Simulation summary

Formula & Space group & Theory & Mean atomic volume [A^3/atom] \\
\hline
Cu$_{3}$FeGaRh$_{3}$O$_{9}$ & #156 & r²SCAN+U & 11.4 \\